Calculated properties

formula	symmetry	theory	remark	result	lab value
MoMgLa2O6	P21/c	r²SCAN	-	largest atomic magnetic moment 1.00 μB; J_s 0.00 T; energy by which FM order is favored over the best competing order -1 meV per magnetic atom	-
Co3Ni6Pd2H5	P-3m1	r²SCAN	the magnetic order is undecided	magnetic moment per atom 0.5 μ_B/atom	-
μ-Co7Nb6	R-3m	r²SCAN	-	theoretical density 8.94 g cm⁻³; energy above the convex hull of competing phases 37 meV per atom; cohesive energy 5.59 eV/atom; density of states at the Fermi level 0.88 per eV per atom	-
Fe2N	Pbcn	GGA-PBEsol	-	magnetic moment per atom 0.0 μ_B/atom	saturation moment per atom = 0.033 μB (ζ, 0 K)